Calculated properties

| crystal | space group | system | theory | average volume per atom [Å³/atom] |
|---|---|---|---|---|
| BSi2As | I-42d | at 1.5 GPa | PET-OMAD-S (machine-learned potential) | 15.9 |
| PbSn | R-3m | -1% uniaxial strain along [1-100] | hybrid DFT (HSE06) | 38.3 |
| Y3AsTe2 | P-3m1 | -0.75% biaxial strain in the (0001) plane | DFT (PBEsol) | 26.5 |
| ZrTa5C6 | P-3m1 | - | rSCAN | 11.3 |